crystal, space group, case, method, remark, substitution energy [eV]
spinel magnesium orthosilicate, -, "Zr_Mg defect, 1/8 substitution", r2SCAN, -, 3.07
cubic Cr3Nb3C, "Fd-3m, #227", "Ta_Nb defect, 1/12 substitution", PET-OMat-S (machine-learned potential), -, -0.24
lithium niobate-type magnesium titanate, -, "Ge_Mg defect, 1/8 substitution", TM, doubtful: it includes the strain energy of another functional's geometry, 4.63
rhombohedral perovskite CuLaO3, -, "Pb_Cu defect, 1/8 substitution", r2SCAN, doubtful, 0.37
hexagonal ZnHf4N3, "P63/mmc, #194", "Cd_Zn defect, 1/6 substitution", r2SCAN+rVV10, -, 0.25
ZrHfS2Te2, -, "Ti_Hf defect in a sheet, 1/6 substitution", HSE06, doubtful: it includes the strain energy of another functional's geometry, 0.69
post-perovskite calcium iridate, -, "In_Ir defect, 1/6 substitution", r2SCAN, -, -1.50
tetragonal ZrHfCN, "I-4m2, #119", "B_C defect, 1/8 substitution", r2SCAN+SOC, doubtful: it includes the strain energy of another functional's geometry, 0.89
orthorhombic Mn2Ca3O7, "Cmc21, #36", "Cr_Mn defect, 1/8 substitution", r2SCAN, not the ground state; doubtful, -0.15
monoclinic Zn2Hg3Cd2Te7, "Cm, #8", "Cl_Te defect (site 3 of 7), 1/21 substitution", PBEsol, doubtful, 0.18
orthorhombic Ni4Zr3Si4, "Immm, #71", "Ti_Zr defect (12-fold site), 1/9 substitution", LDA, doubtful: it includes the strain energy of another functional's geometry, 0.42
HfTa2WSi2, Fmm2, "Ge substituting for Si, 1 in 12", r2SCAN+SOC, doubtful: it includes the strain energy of another functional's geometry, 0.80